Q: What does DFT (r2SCAN) give for a neutral C vacancy (next to 3 Ti and 3 W) in WTi3C4 (space group R-3m) (32-atom cell)?
A: The mean outward relaxation of the nearest neighbours around the defect is 0.065 Å and the largest displacement of a host atom is 0.075 Å.

Q: What does DFT-PBEsol give for a neutral Sn-on-As antisite in rock-salt SnAs (space group Fm-3m) (32-atom cell)?
A: The mean outward relaxation of the nearest neighbours around the defect is 0.079 Å and the largest displacement of a host atom is 0.079 Å.

Q: What does DFT-PBEsol give for a neutral Ge vacancy in MoGeSi (space group I4mm) (27-atom cell)?
A: The mean outward relaxation of the nearest neighbours around the defect is -0.022 Å and the largest displacement of a host atom is 0.184 Å.

Task: estimate the DFT-PBEsol result for a neutral Si-site vacancy (next to 2 Ni, 4 Pt and 2 Si) in GeNi$_2$Pt$_2$Si$_3$ (space group Pm, No. 6) (32 atoms per supercell).
Answer: mean outward relaxation of the nearest neighbours around the defect -0.037 Å and largest displacement of a host atom 0.151 Å

Q: What does PBE+D3(BJ) give for a neutral Hf vacancy (next to 3 Se and 3 Te) in Hf2SeTe3 (space group P3m1) (24-atom cell)?
A: The mean outward relaxation of the nearest neighbours around the defect is 0.136 Å and the largest displacement of a host atom is 1.817 Å.

Q: What does DFT (r2SCAN) give for a neutral Nb antisite on the C site (site 4 of 4) in C$_4$NbTa$_2$V (space group Pmm2, No. 25) (32 atoms per supercell)?
A: The mean outward relaxation of the nearest neighbours around the defect is 0.221 Å and the largest displacement of a host atom is 0.682 Å.

Task: estimate the DFT-PBE result for a neutral Ni-site vacancy in D019 Ni$_3$Sn (24 atoms per supercell).
Answer: mean outward relaxation of the nearest neighbours around the defect -0.015 Å and largest displacement of a host atom 0.079 Å

Q: What does DFT-PBE give for a neutral As antisite on the Al site (next to 2 As and 2 Sb) in Al$_2$AsIn$_2$Sb$_3$ (space group Pmm2, No. 25) (32 atoms per supercell)?
A: The mean outward relaxation of the nearest neighbours around the defect is 0.101 Å and the largest displacement of a host atom is 0.247 Å.

Q: What does DFT-PBEsol give for a neutral Te-site vacancy (next to 4 Cd and 2 Sn) in CdPb$_2$Sn$_3$Te$_6$ (space group P4/mmm, No. 123) (24 atoms per supercell)?
A: The mean outward relaxation of the nearest neighbours around the defect is -0.091 Å and the largest displacement of a host atom is 0.458 Å.

Task: estimate the DFT-PBEsol result for a neutral O vacancy (next to 1 Ti) in tetragonal PbTiO3 (space group P4mm) (30-atom cell).
Answer: mean outward relaxation of the nearest neighbours around the defect 0.389 Å and largest displacement of a host atom 0.509 Å

Q: What does DFT (r2SCAN) give for a neutral Cs vacancy in Cs2ClBr (space group P4/mmm) (32-atom cell)?
A: The mean outward relaxation of the nearest neighbours around the defect is 0.116 Å and the largest displacement of a host atom is 0.241 Å.

Task: estimate the PBE+D3(BJ) result for a neutral vacancy in trigonal Te (27 atoms per supercell).
Answer: mean outward relaxation of the nearest neighbours around the defect -0.215 Å and largest displacement of a host atom 0.225 Å

Q: What does DFT (r2SCAN) give for a neutral Zn-site vacancy (site 2 of 3) in BeS$_4$Zn$_3$ (space group R3m, No. 160) (32 atoms per supercell)?
A: The mean outward relaxation of the nearest neighbours around the defect is -0.071 Å and the largest displacement of a host atom is 0.083 Å.

Task: estimate the DFT (r2SCAN) result for a neutral O-site vacancy in calcite CCaO$_3$ (space group R-3c, No. 167) (30 atoms per supercell).
Answer: mean outward relaxation of the nearest neighbours around the defect -0.305 Å and largest displacement of a host atom 0.356 Å

Q: What does DFT-PBE give for a neutral missing Sn atom (VSn) in HfSnTe4 (space group I-4, no. 82) (30-atom simulation cell, -1.2% equibiaxial strain parallel to (001))?
A: The mean outward relaxation of the nearest neighbours around the defect is -0.838 Å and the largest displacement of a host atom is 1.267 Å.

Task: estimate the r2SCAN+D3(BJ) result for a neutral S-site vacancy (site 3 of 4) in MoS$_8$W$_3$ (space group Pmm2, No. 25) (24 atoms per supercell).
Answer: mean outward relaxation of the nearest neighbours around the defect -0.043 Å and largest displacement of a host atom 0.049 Å